Calculations on Si6CN7 (P-3) (far pair) with DFT (PBEsol) (remark: doubtful: the moment doesn't fit the electron count, so bands are partly filled on this k-mesh) yield a total magnetization of the cell of 1.386 μ_B and a maximum site-projected spin moment of 0.245 μ_B.

With DFT (PBE), we obtain for a neutral Cu interstitial in PtCuAl3 (P-3m1) (30-atom cell, from the pure elements) a ΔE_f of 0.1 eV.

Calculations on Se substituting for N (site 1 of 6) in Hf2TiNb3N6 (P3m1) (1 in 24) with r2SCAN meta-GGA yield a mean density of states in a window of roughly ±0.4 eV centred on E_F of 0.309 states/eV per atom.

With MACE-MPA-0 (machine-learned potential), we obtain for a neutral O vacancy (4-fold site) in SrRuO3 (Cmcm) (30-atom cell, from the pure elements) a ΔE_f of 3.7 eV.

Calculations on the (100) surface of TiMo (Cmmm) (10.9 Å film) with DFT (PBE) yield a work function Φ of 3.7 eV.

With r2SCAN meta-GGA, we obtain for the (010) orthorhombic GaAlLu2B8 surface (#38) (slab thickness = 9.2 Å) a work function Φ of 4.2 eV.

With HSE06 hybrid DFT, we obtain for trigonal Ge5Si3 (#156) a calculated largest gap near E_F of 0.961 eV and a calculated energy separation between the highest filled and lowest empty states of 0.961 eV.

Calculations on Cd substituting for In in KInTe2 (I4/mcm) (1 in 8) with r2SCAN meta-GGA (remark: doubtful: it includes the strain energy of another functional's geometry) yield a substitution energy E_sub of 1.1 eV.

With DFT (PBEsol), we obtain for monoclinic PdLiPt3 (#10) a mean density of states in a window of roughly ±0.4 eV centred on E_F of 0.825 states/eV per atom and a ΔH_mix relative to Pt3Pd2 (R-3m) and Pt3Li2 (R-3m) of -64.53 meV atom⁻¹.

With PBE+D3(BJ), we obtain for a sheet of trigonal Sn3GeS4Se4 (#156) (1-layer slab) an average nearest-neighbor distance ⟨d_NN⟩ of 2.561 Å, a geometric thickness (center to center of the outermost atoms) of 3.107 Å and a lattice parameter along the a axis of 7.377 Å.

With SevenNet-l3i5 (machine-learned potential), we obtain for a neutral Vac_{Al} center in cubic AlY3N4 (#215) (32-atom supercell, referenced to the pure elements) a ΔE_f of 5.2 eV.

With DFT (PBE), we obtain for a (010) film of W2RuZr3Si3 (t_film ≈ 12 Å, surface ∥ parent {10-10}_hex, C replacing the outermost Si) a calculated E_g of 0.0 eV.

Calculations on an I_{Se} center (site 2 of 2) in monoclinic PdPtSe4 (#14) (1 in every 16 substituted) with rev-vdW-DF2 yield a substitution energy E_sub of 0.6 eV.

With PBE0@PBE, we obtain for monoclinic GeSi5N8 (#6) a calculated largest gap near E_F of 6.168 eV and a calculated energy separation between the highest filled and lowest empty states of 6.168 eV.

Calculations on a neutral P_{Be} center in rhombohedral BeK4PAs (#160) (28-atom supercell, referenced to the pure elements) with MACE-MPA-0 (machine-learned potential) yield a ΔE_f of 0.3 eV.

Calculations on a neutral Ga vacancy (site 2 of 2) in gamma-GaSe (R3m) (under -1% of biaxial strain in the (0001) plane, 28-atom cell) with DFT-LDA (remark: doubtful) yield a total magnetization of the cell of 0.000 μ_B and a maximum site-projected spin moment of 0.000 μ_B.

With DFT (PBEsol), we obtain for a Ca_{Y} center in tetragonal Y2MgGe2 (#127) (1 in every 12 substituted) a mean density of states in a window of roughly ±0.4 eV centred on E_F of 0.348 states/eV per atom.

Calculations on Ge substituting for Al in a sheet of AlN (1 in 16) with HSE06 hybrid DFT (remark: doubtful: the k-mesh, or the interpolation on it, may be too coarse) yield a calculated largest gap near E_F of 3.733 eV, a total magnetization of the cell of 1 μ_B and a maximum site-projected spin moment of 0.040 μ_B.

Calculations on monoclinic Ga4TeSe3 (#8) with MACE-MPA-0+D3(BJ) (machine-learned potential) yield a ΔH_f of -0.5 eV per atom.

Calculations on a neutral Hg-on-As antisite (site 2 of 2) in Cu6Hg3As4S12 (R3) (25-atom cell, from the pure elements) with DFT-LDA (remark: doubtful: it includes the strain energy of another functional's geometry) yield a ΔE_f of 0.8 eV.

With DFT (PBEsol), we obtain for a neutral Vac_{Sn} center (site 1 of 2) in orthorhombic Sn3GeO8 (#71) (supercell of 24 atoms) a total magnetization of the cell of 4 μ_B and a maximum site-projected spin moment of 0.534 μ_B.

Calculations on Cs2AgVO4 (Cmc21) with DFT (PBEsol) yield an atomic volume of 20 A^3/atom.

With DFT (PBE), we obtain for the (11-20) rhombohedral Al2Ga2InAs5 surface (#160) (slab thickness = 6.2 Å) a calculated E_g of 0.4 eV.

Calculations on tetragonal Sc2Sr3S6 (#139) with DFT (PBEsol) yield a density ρ of 3.312 g/cm^3, an average nearest-neighbor distance ⟨d_NN⟩ of 2.557 Å, a lattice parameter along the a axis of 4.830 Å, a length of lattice vector c of 23.43 Å and a mean nearest-neighbour (NN) distance of strontium for a coordination number of 8 of 3.217 Å.

With r²SCAN+D3(BJ), we obtain for a sheet of trigonal BiTeI (bismuth telluroiodide) (#156) (3-layer-thick film) (remark: doubtful) an EA of 5.1 eV.

Calculations on a (001) film of NiSi (nickel monosilicide) (thickness of about 11 Å, with substitution of the outermost Ni by Co) with DFT (PBEsol) yield an average nearest-neighbor distance ⟨d_NN⟩ of 2.247 Å, a geometric thickness (center to center of the outermost atoms) of 9.380 Å and a substituent–host NN distance in the slab of 2.211 Å.

With r²SCAN+D3(BJ), we obtain for a neutral Se_{Te} center (site 1 of 2) in orthorhombic In2TeSe (#31) (supercell of 32 atoms) an average outward breathing displacement of the defect's nearest neighbours of -0.057 Å and a maximum atomic displacement in the host lattice of 0.074 Å.

Calculations on the (001) monoclinic Al4Ni3 surface (#12) (slab thickness = 4.6 Å) with DFT (PBE) yield a surface energy per unit area of 1.4 J/m2.

Calculations on MgRuN2 (R3m) with DFT (PBEsol) yield a calculated E_g of 0.0 eV.

Calculations on a N_{O} center (4-fold site) in hexagonal AlRhO3 (#194) (5.56% N doping) with LAK yield a total magnetization of the cell of 1 μ_B and a maximum site-projected spin moment of 0.211 μ_B.

With DFT (PBE), we obtain for tetragonal Pt4Ni2FeMn (#139) a magnetic moment per atom of 1.2 μ_B/atom.

Calculations on the (001) surface of rock-salt PbTe (Fm-3m) (9.6 Å film) with HSE03 yield an EA of 3.6 eV. In experiments on PbTe (Fm-3m), the electron affinity is 4.6 eV.